First-principles data

reaction Ir(EtCp)(chd)* + O* → Ir(cyclo[CH2CHCHCHCHCH])(EtCp)* + OH* on Ir(211) precovered with 7.7 O per nm², 1.82 nm² cell, chd: 1,3-cyclohexadiene by rev-vdW-DF2 (remark: this method missed its lab check on clean surfaces' barriers; an adsorbate's ring lies on the surface, and has nearly left its metal) -> ETS − EIS, with the reactants adsorbed separately as the initial state 1.23 eV
F abstraction from ZrF4* by adsorbed Al(N(CH3)2)2, giving Al(N(CH3)2)2F* and ZrF3*, on D023-structured ZrAl3(110) with Al termination by rev-vdW-DF2 (remark: this method missed its lab check) -> ETS − EIS, with the reactants adsorbed separately as the initial state 0.85 eV
CH2 + O → CH + OH reaction with all species adsorbed on Rh(100) by rev-vdW-DF2 (remark: this method missed its lab check) -> ETS − EIS, with the reactants adsorbed separately as the initial state 0.83 eV
reaction Ni(CH2CHCH2)(Cp)* + H* → Ni(CH2CHCH2)* + CpH* on Al-terminated NiAl(100) by optB88-vdW//rev-vdW-DF2 (remark: the same calculation in rev-vdW-DF2 missed its lab check; only an estimate, as no saddle converged) -> ETS − EIS, with the reactants adsorbed separately as the initial state 0.90 eV
elementary step CH3O* + NH3* → CH3OH* + NH2* on Hf/N-terminated HfN(100) by RPBE//rev-vdW-DF2 (remark: a lower minimum lies just before the saddle; the top lies below the separated reactants or products) -> ETS − EIS, with the reactants adsorbed separately as the initial state 1.09 eV